Calculated properties

Q: What does r2SCAN+rVV10 give for the reaction SiH3CH3(g) → SiH2CH3* + H* (dissociative adsorption; SiH2CH3 goes to the C atom and H to the Si atom) at an atom of a step's edge and the lower terrace's nearest (bare Si and bare C) on otherwise hydrogen-covered (0001̄) face of 4H-SiC with bilayer steps (2.62 nm² slab cell) (remark: the saddle may be that of another motion)?
A: The transition-state interatomic distance of the Si–C bond made in the reaction is 3.47 Å, the transition-state interatomic distance of the H–Si bond made in the reaction is 1.75 Å, the R(Si-H) in the transition-state geometry, bond broken is 1.55 Å and the minimum possible magnitude of the imaginary frequency at the saddle point is 42 cm⁻¹.